Simulation summary

When SrYScTe<sub>4</sub> (space group P2/m) (under biaxial strain of +2.4% in the (001) plane, other dimensions fixed) is calculated with PET-OMAD-S (machine-learned potential), the lowest optical phonon at the zone centre (negative if imaginary) is 46.38 cm⁻¹.